## Q³ α-cristobalite SiO2(101) surface (4.9 SiOH nm⁻²), band of the O-O stretch of OH bonded to Hf and O (one mode per cell) at the reacting site after the step O-HfCl3* + H2O2 → O-HfCl2(OOH)* + HCl (earlier: HfCl4 binds at O-H and loses Cl as HCl), cell area 1.6 nm²
HSE06-D3(BJ) results
remark: the product may have lower forms
bond length averaged over the stretching bonds: 1.453 Å